{"formula": "aq. reaction producing CH3COOH + SiH2(OH)(OSiH2SiH3) from CH3C(O)OOH + SiH2(OH)(SiH2SiH3)", "case": "solutes in molecular (undissociated) form, 1 M in pure water, implicit solvation only", "xc": "ωB97M-V/SMD//B3LYP-D4", "remark": "checked against only a few measurements", "ΔG_rxn at 25 °C [kJ mol⁻¹]": -526.7, "ΔE_elec of reaction [kJ mol⁻¹]": -535.6}
{"formula": "the aqueous reaction SiF3(OSiH3) + NH3 → SiF3(NH2) + SiH3(OH)", "case": "undissociated molecules at 1 mol/L in pure water, no explicit solvent", "xc": "ωB97M-V/SMD//B3LYP-D4", "remark": "checked against only a few measurements", "ΔG_rxn at 25 °C [kJ mol⁻¹]": 32.6, "ΔE_elec of reaction [kJ mol⁻¹]": 39.7}